Simulation summary

PET-MAD-S 1.6 (machine-learned potential) predicts that Ti5Mo3C2N2 (space group C2) has a bulk modulus B of 194 GPa.

SOGGA11 gives WNi7 (space group P-6m2) a V/N of 12.1 Å³/atom.

HSE06 hybrid DFT gives CdZn2HgSe3Te (space group Cc) an energy per atom referenced to the Cm-ordered phase with 67% unlike pairs of 7.007 meV per atom.

GGA-PBEsol predicts that Be2HgZn2Se5 (space group R3m) has a V/N of 21.4 Å³/atom.